When trigonal PtPdSb2 in P-3m1 is calculated with mBEEF, the DOS near EF (about ±0.4 eV) is 0.494 states/eV per atom.